First-principles data

Ta2NbC3 (space group P-3m1), (10-10)-oriented surface, film thickness 11.0 Å by PBE => mean nearest-neighbor separation 2.125 angstrom, geometric slab thickness excluding atomic radii 9.744 angstrom, minimum distance between any two atoms 2.018 angstrom
NiPdGe2 (space group Pmn2_1), (100)-oriented surface, film thickness 7.0 Å by r2SCAN => mean nearest-neighbor separation 2.365 angstrom, geometric slab thickness excluding atomic radii 5.203 angstrom, minimum distance between any two atoms 2.286 angstrom